Simulation summary

| Compound | Space group | Theory | Remark | Energy of formation [eV/atom] | measured |
|---|---|---|---|---|---|
| ordered Mg₀.₂₅Cd₀.₅Hg₀.₂₅Se | I-42m, No. 121 | LDA | - | -0.62 | - |
| Ag2ZnSiS4 | I-4 | HSE06 | - | -0.62 | - |
| ZnC₄H₄Se₄ | C2, No. 5 | r²SCAN | - | 0.03 | - |
| YPdGa₂ | R-3m, No. 166 | PBEsol | - | -0.76 | - |
| PdAu₂In | F-43m, No. 216 | PET-OMAD-S (machine-learned potential) | - | -0.26 | - |
| FeNiF6 | R-3 | LDA | doubtful: it includes the strain energy of another functional's geometry | -1.99 | - |
| RbAgO₂ | Pmmm, No. 47 | SevenNet-l3i5+D3(BJ) (machine-learned potential) | - | -0.67 | - |
| CdAu2Zn | P4/mmm | WC | doubtful: it relaxed to a cell whose proportions differ from the given one's by over 8% | -0.19 | - |
| Pb₂ZnSSe₂ | Imm2, No. 44 | AM05 | - | -0.52 | - |
| Au₂N₂C₂SO | Pm, No. 6 | r2SCAN+D3(BJ) | - | 0.10 | - |
| ordered Hf₀.₅Zr₀.₅V₅ | C2/m, No. 12 | MACE-MPA-0 (machine-learned potential) | - | 0.13 | - |
| NbCu2 | P6/mmm | r²SCAN | - | -0.02 | - |
| ZrV₂S₅Se | Cm, No. 8 | rVV10 | - | -1.10 | - |
| HfGeO4 | I41/amd | MACE-MPA-0 (machine-learned potential) | - | -2.76 | - |
| NaCuHgHfSSe₃ | P1, No. 1 | r²SCAN | - | -0.86 | - |
| HfNb₂C₂ | R-3m, No. 166 | PET-MAD-S 1.6 (machine-learned potential) | - | -0.83 | - |
| K₂TiRuC₆ | Fm-3m, No. 225 | HSE06 | - | 1.77 | - |
| CsHSe | Ama2, No. 40 | PBEsol | - | -0.72 | CsHSe (Pm-3m): formation enthalpy = -36.7 kcal/mol (298 K) |
| CaSnTe2 | P4/mmm | PBEsol | - | -0.97 | - |
| MnFeIn₂ | Fm-3m, No. 225 | RPA@PBEsol | doubtful: it includes the strain energy of another functional's geometry | 0.16 | - |
| NbRuIr₂ | P4/mmm, No. 123 | r²SCAN | - | -0.54 | - |
| WRh2Al3 | P4/mmm | SCAN | doubtful: it includes the strain energy of another functional's geometry | -0.82 | - |
| Ca₃Zn₃BiP₂H₃ | R3, No. 146 | WC | doubtful: it includes the strain energy of another functional's geometry | -0.61 | - |
| GaAl₂BP₄ | Pm, No. 6 | LDA | - | -0.38 | - |